{"compound": "RaSn3Br8", "space_group": "R-3m, no. 166", "method": "r2SCAN+rVV10 shifted to the HSE06 gap", "long-wavelength refractive index": 2.17, "optical permittivity ε_opt": 4.70, "optical constant n at 589 nm": 2.29, "long-wavelength Δn": 0.129, "refractive-index anisotropy at 589 nm": 0.141, "V-number": 12}
{"compound": "Rb2SmPuTe4", "space_group": "P2/m, no. 10", "method": "r2SCAN+rVV10", "remark": "4f levels left out", "calculated min. direct gap [eV]": 0.94, "calculated band-gap energy (incl. SOC) [eV]": 0.71}
{"compound": "Zr4Nb2C3Sb3", "space_group": "C2/c, no. 15", "method": "r²SCAN", "calculated band gap Eg [eV]": 0.00}
{"compound": "BaAgAsS3", "space_group": "C2/m, no. 12", "method": "r2SCAN+rVV10 shifted to the HSE06 gap", "calculated E_onset − Eg [eV]": 0.40, "optical absorption edge at 10 μm⁻¹ (direct transitions only) [eV]": 2.91, "direct absorption coefficient at 589 nm [per μm]": 0.22, "ideal solar cell efficiency for a 0.5 μm thick absorber with direct absorption only [%]": 14.7}
{"compound": "Sc3RuPd2Ge3", "space_group": "Amm2", "method": "r²SCAN", "electronic density of states at the Fermi level N(EF) [per eV per atom]": 0.45}
{"compound": "Li3Tl3PdO8", "space_group": "R-3m, no. 166", "method": "r2SCAN shifted to the HSE06 gap", "real part of the refractive index at 589 nm with the electric field perpendicular to c": 2.53, "refractive index at 589 nm for light polarized along c": 2.31}
{"compound": "ordered Rb0.5Na1.5TlI3", "space_group": "C2/m, no. 12", "method": "r2SCAN+rVV10", "occupied I 5p band center relative to the valence band maximum [eV]": -1.47}
{"compound": "LiCeTe2", "space_group": "R-3m, no. 166", "method": "HSE", "calculated band gap Eg [eV]": 1.66}
{"compound": "ScZrCSe", "space_group": "P-6m2, no. 187", "method": "r²SCAN", "Sc-3d N(EF) per eV per Sc atom": 0.61, "Zr-4d N(EF) per eV per Zr atom": 1.04, "C-2p N(EF) per eV per C atom": 0.12, "Se-4p N(EF) per eV per Se atom": 0.077}
{"compound": "Mg5HfPd6", "space_group": "Immm, no. 71", "method": "r²SCAN", "EFG Vzz (Hf) [×10²¹ V/m²]": -3.24, "quadrupole asymmetry parameter for hafnium": 0.81, "magnitude of CQ(Hf) [MHz]": 264, "highest zero-field quadrupole resonance frequency of the Hf nuclei [MHz]": 52.7}
{"compound": "Ca2Cu6P5", "space_group": "I4/mmm", "method": "r²SCAN", "EFG Vzz (Ca) [×10²¹ V/m²]": -0.16, "quadrupole asymmetry parameter for calcium": 0.00, "magnitude of CQ(Ca) [MHz]": 0.157, "highest zero-field quadrupole resonance frequency of the Ca nuclei [MHz]": 0.034}
{"compound": "TiMoCu", "space_group": "P4/nmm, no. 129", "method": "r²SCAN", "compression modulus [GPa]": 184}
{"compound": "MgHfAuZn", "space_group": "F-43m, no. 216", "method": "r²SCAN", "average Bader volume of Mg [Å^3]": 5.7, "average Bader volume of Hf [Å^3]": 15.2, "average Bader volume of Au [Å^3]": 29.7, "average Bader volume of Zn [Å^3]": 20.4}
{"compound": "BaGa2O3S", "space_group": "Imm2", "method": "r²SCAN", "electron DOS effective mass [mₑ]": 0.36, "CB effective density of states at room temperature [cm⁻³]": 5.5e+18, "energy distance from the lowest conduction band to the next [eV]": 1.73, "mh* [mₑ]": 5.9, "density-of-states mass md* for holes [mₑ]": 12, "effective valence band density of states (300 K) [cm⁻³]": 1e+21}
{"compound": "Pd8Al2Sn", "space_group": "C2/m, no. 12", "method": "r²SCAN", "small-sphere absorption in water over the 400–700 nm range [μm²/μm³]": 22, "small-sphere absorption in water over the 700–1350 nm range [μm²/μm³]": 5.3}
{"compound": "MgAu2In2", "space_group": "Pmmn, no. 59", "method": "r²SCAN", "5d-projected electron count per Au site in the occupied bands": 9.7, "occupied Au 5d band center relative to the Fermi level [eV]": -5.20, "5s-projected electron count per In site in the occupied bands": 1.3, "occupied In 5s band center relative to the Fermi level [eV]": -5.77, "5p-projected electron count per In site in the occupied bands": 2.4, "occupied In 5p band center relative to the Fermi level [eV]": -3.42}
{"compound": "C6H8N2O3S", "space_group": "P2_1/c, no. 14", "method": "r2SCAN with spin–orbit coupling", "spin-orbit-induced spin splitting in the valence band [meV]": 0.00, "spin-splitting parameter α of the valence band [eV Å]": 0.00, "SOC-induced conduction-band spin splitting [meV]": 0.00, "conduction-band spin-splitting coefficient α [eV Å]": 0.00}
{"compound": "Sc4Ta2Sn3C3", "space_group": "C2/c, no. 15", "system": "119Sn Mössbauer spectrum", "method": "r²SCAN", "average isomer shift relative to CaSnO3 or SnO2 [mm/s]": 2.10}
{"compound": "Ta3Al2C", "space_group": "P4_132, no. 213", "method": "r²SCAN", "Drude plasma frequency [eV]": 2.20, "square root of the mean-square Fermi velocity [×10⁵ m/s]": 3.15, "product of resistivity and mean free path [×10⁻¹⁶ Ω m²]": 34.0}
{"compound": "LiBaPu2N4", "space_group": "Cmcm", "method": "r²SCAN", "EFG Vzz (Li) [×10²¹ V/m²]": 0.10, "quadrupole asymmetry parameter for lithium": 0.17, "magnitude of CQ(Li) [MHz]": 0.096, "highest zero-field quadrupole resonance frequency of the Li nuclei [MHz]": 0.048, "EFG Vzz (Ba) [×10²¹ V/m²]": 10.4, "quadrupole asymmetry parameter for barium": 0.42}
{"compound": "Mg3ZnO4", "space_group": "Cmmm", "method": "r²SCAN", "CBM effective mass [mₑ]": 0.34}
{"compound": "TaNi4B2", "space_group": "Cmmm, no. 65", "method": "r²SCAN", "mean atomic volume [A^3/atom]": 9.8}
{"compound": "Rb2Ag2NpSe4", "space_group": "C2/m, no. 12", "method": "HSE", "calculated band gap Eg [eV]": 1.40}
{"compound": "MgTe", "space_group": "I4/m, no. 87", "method": "r2SCAN+rVV10", "5s-projected electron count per Te site in the occupied bands": 1.9, "occupied Te 5s band center relative to the valence band maximum [eV]": -9.94, "5p-projected electron count per Te site in the occupied bands": 5.4, "occupied Te 5p band center relative to the valence band maximum [eV]": -1.40}